Computed values

Within LAK ΔSCF on r²SCAN geometries, an O atom (of a hydroxyl; neighbours In at 2.14 Å (which has 6 O), In at 2.17 Å (6 O); H at 0.976 Å; 0.98 Å from the defect) at interstitial H (charge -1; as a hydroxyl; nearest metals In at 2.5 Å, In at 2.8 Å, In at 2.8 Å, In at 3.1 Å and In at 3.4 Å) in amorphous In-Zn-O with In:Zn = 2:1 (remark: a learned potential made the glass; metals trap two of the electrons, and in HSE06 such forms are almost never as stable as charge +1; includes a lasting rearrangement of the glass; without the cell's charged background, about 0.2 eV higher per unit of positive charge) is found to have an O 1s BE shift vs. mean O BE of the defect-free film of 0.85 eV.
N on O's site next to a vacancy of In in InGaZnO4 (space group P2/m) (Ga and Zn ordered in rows, charge +4, C1 symmetry, atom: the defect's N, with 3 O as neighbours) was studied in r2SCAN meta-GGA (remark: the structure may be metastable in r2SCAN), where its on-site force constant along the stiffest axis (all other atoms fixed) equals 84.0 eV/Å², its intermediate principal value of the onsite force-constant tensor Φii (all other atoms clamped) equals 57.6 eV/Å² and its on-site force constant along the softest direction (all other atoms fixed) equals 24.0 eV/Å².
a dangling bond on twofold Si-coordinated N with H added near the Si3N4/Si(001) interface (depth in Si = 0.1 Å, relative to interface 2) was studied in HSE06 hybrid DFT (remark: one site in one model; a lower structure may be missing; this method missed its lab check), where its ΔE_rxn for passivation (ref. molecular H2, EF at Si midgap, neg. = exothermic) equals -1.49 eV.
α-In2Se3-like monolayer Ga2Se3 (in a form with sixfold metals and the middle anion moved along a lattice vector, on its own relaxed lattice) was studied in r2SCAN meta-GGA (remark: not checked against measurements), where its E − E_polar equals 4.65 meV per 5-atom cell.
Within scalar-relativistic PBE0, an isolated pair of neutral Li and V atoms (lowest electronic state found, head-on collision, by centre-of-mass energy) (remark: not checked against measurements) is found to have a minimum approach distance at an energy of 1 eV of 1.716 Å, a minimum approach distance at an energy of 3 eV of 1.477 Å, a minimum approach distance at an energy of 10 eV of 1.136 Å, a minimum approach distance at an energy of 30 eV of 0.880 Å, a minimum approach distance at an energy of 100 eV of 0.621 Å and a minimum approach distance at an energy of 300 eV of 0.4175 Å.
Within DLPNO-CCSD(T)/CBS//B3LYP-D4 plus ωB97M-V/SMD solvation, the rupture of the silicon–silicon bond in a SiH(SiH3)2-SiH3 cluster representing silicon by two molecules of HF in aqueous medium (1 M pre-complexed etchant, +3 explicit H2O, associative route) (remark: this method missed its lab check) is found to have a maximum Gibbs energy rise from the reactants or any minimum to a later transition state at 25 °C of 148.9 kJ mol⁻¹ and a decadic logarithm of the Eyring–Polanyi rate per bond in s⁻¹ at 25 °C with the pre-formed etchant complex at 1 mol dm⁻³ of -13.3.
Within HSE06 on r²SCAN geometries, an In atom (with a share of the trapped electrons; neighbours O at 2.05, 2.12 and 2.16 Å; nearest metal Ga at 2.69 Å; 1.92 Å from the defect) at an O vacancy (charge 0; the missing O was bonded to 1 In, 1 Ga and 1 Zn; nearest metals Ga at 1.5 Å, In at 1.9 Å, Zn at 2.5 Å, Ga at 3.4 Å and Zn at 3.5 Å) in amorphous mixed oxide of indium, gallium and zinc in the atomic proportions 2:1:1 (remark: such values missed their lab check, which had only other elements; a learned potential made the glass; the sign means little, as η is near 1) is found to have a nuclear quadrupole interaction constant C_Q(¹¹⁵In) of -197 MHz and an asymmetry parameter η of the electric field gradient tensor of 0.98.
cleavage of chlorine from surface-bound AlCl3I, with AlCl2I and Cl both staying adsorbed, on Al3Ta(110) terminated by aluminum was studied in rev-vdW-DF2 (remark: this method puts whole depositions too far uphill), where its reaction energy at infinite separation of the adsorbed species equals -0.85 eV.